DFT results

DFT (r2SCAN) run on O vacancy with Mg in place of Hf beside it near the interface of monoclinic HfO2(001) on amorphous SiO2, at a depth of 0.2 Å in monoclinic HfO2 from interface 1 (remark: one site in one model; a metastable level in HSE06; the defect moves or rebonds away from this site; a nearby site is lower; a lower state of another sort isn't counted; involves a charge at which the stack's own anions bond to each other; the same calculation in HSE06 missed its lab check) finished: transition level above valence band of monoclinic HfO2 (+2/+1) = 2.22 eV